Computed values

Task: estimate the DFT-LDA result for B2 RuSc (Pm-3m) (remark: without LO-TO splitting).
Answer: top zone-centre optical mode 224 cm^-1

Q: What does DFT (PBE) give for HfTa3C4 (No. 221) (at p = 7.5 GPa) (remark: without LO-TO splitting)?
A: The top zone-centre optical mode is 678 cm^-1.